Simulation summary

At the HSE06 level, Te substituting for Zn in zinc-blende ZnS (space group F-43m) (1 in 16) (remark: doubtful: it includes the strain energy of another functional's geometry) shows a substitution energy E_sub of 4.14 eV.
According to optB88-vdW, La2ScIr4Sb3 (space group C222, no. 21) has a density of states within about 0.4 eV of the Fermi energy of 0.636 states/eV per atom.
At the PET-OMAD-S (machine-learned potential) level, a neutral Se vacancy in NbWS3Se (space group Pm) (36-atom cell, from the pure elements) (remark: doubtful: it includes the strain energy of another functional's geometry) shows a defect formation energy of 3.32 eV.
At the r2SCAN level, a (11-20)-oriented film of Ta4SnC2P (about 8 Å thick (on the ordered crystal's own axes), with Al for the outermost Sn) shows a density of states within about 0.2 eV of the Fermi energy of 0.559 states/eV per atom.
At the r2SCAN level, FeCu2Pt2Pd4 (space group Imm2, no. 44) shows a net magnetization of 0.52 μ_B/atom.
According to HSE06, V_Pd^× in SrPd2ZnGa (space group I-4m2, no. 119) (25-atom cell) has a density of states within about 0.4 eV of the Fermi energy of 0.367 states/eV per atom.
At the PBEsol level, Tl2Pd3Se4 (space group Fmmm, no. 69) shows a ΔE_f of -0.34 eV atom⁻¹.
At the PET-OMat-S (machine-learned potential) level, In substituting for Hf (site 2 of 2) in Ba4Hf3S10 (space group I4/mmm) (1 in 6) shows a substitution energy E_sub of 4.23 eV.
At the PET-MAD-S 1.6 (machine-learned potential) level, CaY8 (space group I4/mmm) shows a V/N of 33.9 Å^3/atom.
According to PET-OMat-S (machine-learned potential), a (11-20)-oriented surface of SrZnGa (space group P63/mmc, no. 194) (4.5 Å film) has a specific surface energy of 0.71 J m⁻².
According to r2SCAN+rVV10, Pt_Li (site 1 of 3) in Li7TaO6 (space group R3, no. 146) (1 in 28) has a substitution energy E_sub of 6.46 eV.
At the PBEsol level, CdLaPd2 (space group R-3m, no. 166) shows a unit-cell edge length a of 4.619 Å, a unit cell dimension c of 13.86 Å, a density of 9.032 g/cm3, an avg. NN distance r_NN of 2.798 Å and an average nearest-neighbor distance around La (CN = 14) of 3.281 Å.
At the HISS level, a (010)-oriented surface of Ge2STe (space group P21/m, no. 11) (10.0 Å film) shows a calculated E_g of 1.42 eV.
At the HSE12s+SOC level, a (100)-oriented surface of Cs2ZnSnTe4 (space group I-42m, no. 121) (18.0 Å film) shows a calculated lowest direct bandgap of 1.617 eV.
According to r2SCAN+D3(BJ), HfTi3Br10I2 (space group Cm) (remark: doubtful) has a net magnetization of 0.12 μ_B/atom.
At the HSE06 level, AlGa3O4 (space group C2) shows an alloy formation enthalpy from the Immm parent compounds GaO and AlO of -26.09 meV atom⁻¹.